First-principles data

We ran r2SCAN+rVV10 on the band of the Hf-N stretch of N bonded to two C and Hf (mixed with the N-C stretch of CH2 bonded to C and N; the 2nd highest in wavenumber of 3 such; one mode per cell) at the reacting site after the step O-H* + Hf(NEtMe)4 → O-Hf(NEtMe)3* + HNEtMe on Q³ α-cristobalite SiO2(101) surface (4.9 SiOH nm⁻²) (1.6 nm² cell) (remark: the product may have lower forms) and found that its mean bond distance of the stretching bonds is 2.038 Å, its longitudinal interatomic force constant (Cartesian IFC) of the bond is 17.2 eV/Å² and its contribution of the assigned motion to the band is 34 %.